Simulation summary

[rVV10] CrAl₁₂ [Im-3], (001)-oriented surface, 3.7 Å film: mean density of states in a window of roughly ±0.2 eV centred on EF = 0.622 states/eV per atom, spin polarization near EF = -25.99 %, largest atomic spin magnetic moment = 2.661 Bohr magnetons
[r2SCAN] BaCa₂Sn [Cmcm], (001)-oriented surface, 9.0 Å film: mean density of states in a window of roughly ±0.2 eV centred on EF = 1.146 states/eV per atom
[r2SCAN] BaGeAs [P-6m2], (11-20)-oriented surface, 9.2 Å film: mean density of states in a window of roughly ±0.2 eV centred on EF = 0.369 states/eV per atom
[LDA] Hf₄BiAsP₂ [P-6m2], (11-20)-oriented surface, 9.3 Å film: mean density of states in a window of roughly ±0.2 eV centred on EF = 0.422 states/eV per atom
[HSE06] YPdGa₂ [Cmcm], (010)-oriented surface, 5.0 Å film: mean density of states in a window of roughly ±0.2 eV centred on EF = 0.524 states/eV per atom
[optPBE-vdW] SnSbTe₃ [P2₁/m], two-dimensional (2D) nanosheet, 1 layer: mean density of states in a window of roughly ±0.2 eV centred on EF = 0.491 states/eV per atom
[r2SCAN+SOC] Sc₅Rh₆Ga [Immm], (001)-oriented surface, 6.7 Å film: mean density of states in a window of roughly ±0.2 eV centred on EF = 0.548 states/eV per atom
[HSE06] Ba2PtSi [R3m], (11-20) surface, 6.5 Å film: mean density of states in a window of roughly ±0.2 eV centred on EF = 0.846 states/eV per atom
[optB88-vdW] CaZnSn [F-43m], (110) surface, 4.7 Å film (remark: doubtful): mean density of states in a window of roughly ±0.2 eV centred on EF = 0.432 states/eV per atom
[r2SCAN+SOC] RuIr₅ [P4/mmm], (110)-oriented surface, 3.8 Å film: mean density of states in a window of roughly ±0.2 eV centred on EF = 1.774 states/eV per atom
[HSE06] Sc₅Sb₄S [I4/mmm], (100)-oriented surface, 4.0 Å film: mean density of states in a window of roughly ±0.2 eV centred on EF = 0.289 states/eV per atom
[r2SCAN+SOC] Sc2SbTe [R-3m], (11-20) surface, 6.2 Å film: mean density of states in a window of roughly ±0.2 eV centred on EF = 0.535 states/eV per atom
[r2SCAN+rVV10] TiMnIrZn [F-43m], (110)-oriented surface, 4.2 Å film (remark: doubtful): mean density of states in a window of roughly ±0.2 eV centred on EF = 0.724 states/eV per atom, spin polarization near EF = -39.86 %, largest atomic spin magnetic moment = 3.926 Bohr magnetons
[MGGAC] NbWB [Cmcm]: mean density of states in a window of roughly ±0.2 eV centred on EF = 0.302 states/eV per atom
[LDA] Ni2CuAl4 [R-3m], (11-20) surface, 10.1 Å film: mean density of states in a window of roughly ±0.2 eV centred on EF = 0.364 states/eV per atom
[PBEsol] Pt5NiGeSi2 [Amm2], (010) surface, 11.5 Å film: mean density of states in a window of roughly ±0.2 eV centred on EF = 0.285 states/eV per atom
[SOGGA] Ta₃Nb₈ [C2/m], (001)-oriented surface, 18.6 Å film: mean density of states in a window of roughly ±0.2 eV centred on EF = 1.368 states/eV per atom
[HSE06] SrAu₂AgGe, film with its surfaces parallel to the (010) planes, about 9 Å thick ({100} on the underlying tetragonal axes): mean density of states in a window of roughly ±0.2 eV centred on EF = 0.352 states/eV per atom
[r2SCAN] Nb₄InC₂Bi [P-6m2], (11-20)-oriented surface, 8.1 Å film: mean density of states in a window of roughly ±0.2 eV centred on EF = 0.579 states/eV per atom
[PBEsol] Ni7GaP2 [I4/mmm]: mean density of states in a window of roughly ±0.2 eV centred on EF = 0.533 states/eV per atom, Voigt–Reuss–Hill shear modulus = 82.50 GPa, Hill-averaged Young's modulus = 218.7 GPa, second-order elastic constant C11 = 311.0 GPa, second-order elastic constant C12 = 149.8 GPa, second-order elastic constant C13 = 165.5 GPa
[optB88-vdW] La2Ni3Si2, (001) film, about 12 Å thick (on the ordered crystal's own axes): mean density of states in a window of roughly ±0.2 eV centred on EF = 0.686 states/eV per atom
[TM] Ta₅Mo₂ [R-3m]: mean density of states in a window of roughly ±0.2 eV centred on EF = 0.974 states/eV per atom
[rVV10] V₂MoS₆ [C2/m], two-dimensional (2D) nanosheet, 2 layers (remark: doubtful): mean density of states in a window of roughly ±0.2 eV centred on EF = 0.418 states/eV per atom
[r2SCAN] YMnFeGe₂, film with its surfaces parallel to the (100) planes, about 8 Å thick, with Re for the outermost Mn: mean density of states in a window of roughly ±0.2 eV centred on EF = 0.607 states/eV per atom, spin polarization near EF = -9.05 %, largest atomic spin magnetic moment = 2.735 Bohr magnetons